| Crystal | Symmetry | System | Functional | Remark | Result |
|---|---|---|---|---|---|
| alpha-aluminium oxide | - | vanadium incorporated on the Al sublattice, charge 0, spin 1, about C3 symmetry, nucleus: Al with 6 O at 1.85 to 1.97 Å, 2.81 Å from the atom with the most spin, mean of 3 alike | DD-PBE0 on HSE06 geometries | the isotropic part lacks core polarization | a$_{iso}$(²⁷Al) 2.43 MHz; axial part b of the aluminum-27 hyperfine interaction (A∥ = A$_{iso}$ + 2b) 0.87 MHz |
| beta-Ga2O3 | C2/m | Nb on Ga's site, charge +1, spin 1/2, on the Ga site with 6 O at a mean 2.00 Å, about Cs symmetry, nucleus: Ga with 4 O at 1.82 to 1.90 Å, 3.38 Å from the atom with the most spin | HSE06 hybrid DFT | the isotropic part lacks core polarization | smallest-magnitude principal value of the ⁶⁹Ga hyperfine tensor 5.22 MHz; intermediate-magnitude principal value of the ⁶⁹Ga hyperfine tensor 5.33 MHz; principal value of A(⁶⁹Ga) with the greatest magnitude 6.85 MHz |
| amorphous InZnO_x (In/Zn = 2/1) | - | Zn atom (bonded to 3 O; to 4 O without the defect; 3.73 Å from the defect) at interstitial H (charge -1; as a hydroxyl; nearest metals In at 2.4 Å, In at 2.7 Å, In at 2.7 Å, In at 2.8 Å and Zn at 2.8 Å) | r2SCAN meta-GGA | such values missed their lab check; a learned potential made the glass; the structure isn't a minimum in HSE06; it may ionize in a larger cell; metals trap two of the electrons, and in HSE06 such forms are almost never as stable as charge +1 | C_Q(⁶⁷Zn) 13.1 MHz; EFG asymmetry parameter η 0.86 |
| the aqueous cleavage of the Si-O bond of SiF3-OHf(OH)3 (a cluster model of a silicate of Hf) by water | - | 3 further explicit waters, in pure water, associative path | ωB97M-V/SMD//B3LYP-D4 | this method missed its lab check; includes the metal's uptake of water; the metal may hold too few waters; forms with a further bridge, which can be much lower, were left out | relative Gibbs energy of the pre-reactive complex (25 °C, separated reactants as zero) -50.9 kJ mol⁻¹; ΔG‡(TS1) vs. separated reactants (Si–O formation + H transfer, 25 °C) -26.1 kJ mol⁻¹; G$_{rel}$ of the 1st intermediate (adduct, T = 25 °C, referenced to separated reactants) -57.2 kJ mol⁻¹; Gibbs free energy change from the isolated reactants to the second transition state (involving 2 H transfers) at 25 °C -14.0 kJ mol⁻¹; relative Gibbs energy of the adduct INT2 (25 °C, separated reactants as zero) -37.2 kJ mol⁻¹; ΔG(TS3, Si–O formation) vs. separated reactants at 25 °C -19.0 kJ mol⁻¹ |